Computed values

## perovskite CaRhO3 in Pnma, orthorhombic
r²SCAN results
formation energy: -1.89 eV per atom

## Ca4LaTe5 in R-3m
r2SCAN+rVV10 results
formation energy: -1.89 eV per atom